Crystal	Case	Theory	Remark	BE(Si 2p3/2) relative to E_vac of the surface prior to adsorption (single-line experimental calibration) [eV]	Si 2p3/2 chemical shift referenced to the substrate's own Si 2p3/2 line [eV]
α-cristobalite SiO2(101) with 4.9 single silanols per nm²	surface Si atom (bonded to 3 O, and to O of the adsorbate; 1.8 Å below the adsorbate-free surface's top heavy atom) beside reacted HCHO (turned into CH3O2 (with OH from the slab, on Si)), coverage 0.61 per nm²	PBEsol ΔSCF on r2SCAN+rVV10 geometries	its lab check passed, but had no case like this; other products may be lower	108.31	-0.09
bare Si(100) slab with p(2×2) dimer buckling	surface Si atom (bonded to 3 Si, and to N of the adsorbate; 0.4 Å below the adsorbate-free surface's top heavy atom) beside intact adsorbed HNEt2, coverage = 0.85/nm2	PBEsol ΔSCF on r2SCAN+rVV10 geometries	-	104.99	0.65